With r²SCAN on r²SCAN+rVV10 geometries, we obtain for an interstitial O at the 180° domain wall on (010) in polar orthorhombic (Pca21) HfO2 (with the tetragonal pattern kept and the polar layers in register, charge -2, defect at (0, 0, 0.5) of the non-polar parent's cell, one defect per 53 Å² of wall) (remark: not checked against measurements; the defect partly reverses its neighbours; the defect changes its form as the wall passes; uncorrected for its images' field, which can attract the wall) an unsigned energy difference of the defect between the two domains of 0.001 eV.